Within DD-r2SCANH, CsCaCO3F (space group P-6m2) is found to have a calculated smallest direct gap of 8.497 eV. orthorhombic ordered RhSn1.5Ge0.5 (space group No. 42) was studied in PET-OMat-S (machine-learned potential), where its shear modulus (Hill average) equals 40.83 GPa, its Young's modulus (Hill average) equals 109.2 GPa, its Poisson's ratio (Hill average) equals 0.337, its longitudinal speed of sound in a polycrystal equals 4.275 km/s, its transverse speed of sound in a polycrystal equals 2.118 km/s and its elastic Debye temperature equals 263.9 K. Zn7Se6Te (space group Imm2) was studied in r2SCAN, where its energy of formation equals -0.80 eV per atom. monoclinic Mg4GeSe4S (space group No. 8) was studied in PBEsol, where its longitudinal speed of sound in a polycrystal equals 5.388 km/s, its transverse speed of sound in a polycrystal equals 3.174 km/s and its elastic Debye temperature equals 385.4 K. triclinic Zn2Cd2Mg2SeS5 (space group No. 1) was studied in SevenNet-l3i5 (machine-learned potential), where its volume equals 23.6 Å³ per atom. Within PBEsol+D3(BJ), monoclinic GaIn3Se3S (space group No. 8) is found to have a mean electron mass of 0.10 electron masses. Within r2SCAN+SOC, tetragonal SnZn4Se5 (space group No. 139) is found to have a density of states within about 0.2 eV of the Fermi level of 0.191 states/eV per atom. Within LC-ωPBE, tetragonal BiCu2LaO2Se2 (space group No. 99) ((100) biaxial strain, ε∥ = +1.5%, ε⊥ = 0) is found to have a calculated band gap of 5.23 eV. Within r2SCAN+D3(BJ), trigonal Zr3S5Te (space group No. 156) (under uniaxial strain of -1.5% in the [11-20] direction) is found to have a lattice constant a of 3.710 Å, a lattice constant c of 18.13 Å, a density of 4.355 g/cm³, a mean distance to the nearest neighbour of 2.591 Å, a shortest distance from Te to its first shell of neighbours of 2.891 Å and a longest distance from Te to its first shell of neighbours of 2.905 Å. tetragonal AuPt2Hf (space group No. 139) ((001) biaxial strain, ε∥ = +1%, ε⊥ = 0) was studied in PBEsol, where its density of states within about 0.2 eV of the Fermi level equals 0.291 states/eV per atom, its mean Fermi velocity equals 6.782 10⁵ m/s, its energy relative to the unstrained cell equals 4.838 meV/atom and its mean in-plane stress, positive in tension equals 4.658 GPa. Within PBEsol, tetragonal Ni2TiTaGe4 (space group No. 99) (under 10 GPa pressure) is found to have a volume of 13.6 Å³ per atom. Within vdW-DF2, orthorhombic CuCo3Ti4 (space group No. 47) (remark: doubtful: it includes the strain energy of another functional's geometry) is found to have an energy of formation of -0.28 eV per atom. hexagonal SrNaP (space group No. 189) was studied in HSE06@PBE, where its calculated smallest direct gap equals 2.143 eV. triclinic Ba2Se2S (space group No. 2) was studied in HSE06, where its calculated band gap equals 2.26 eV. trigonal BaLi2Te2 (space group No. 164) was studied in LDA, where its calculated smallest direct gap equals 2.351 eV. cubic SnPd2Lu (space group No. 225) was studied in r2SCAN, where its density of states within about 0.2 eV of the Fermi level equals 0.409 states/eV per atom, its mean Fermi velocity equals 6.132 10⁵ m/s, its Drude plasma energy (mean over directions) equals 4.888 eV and its resistivity times mean free path, ρλ (mean over directions) equals 13.83 10⁻¹⁶ Ω m².